First-principles data

We ran BEEF-vdW on Sc$_5$RuPd$_4$ (space group P4/mmm, #123) and found that its average DOS within approximately ±0.2 eV of the Fermi level is 0.550 states/eV per atom. We ran r2SCAN+SOC on WRuCu$_2$Al$_6$ (space group Amm2, #38) and found that its average DOS within approximately ±0.2 eV of the Fermi level is 0.416 states/eV per atom.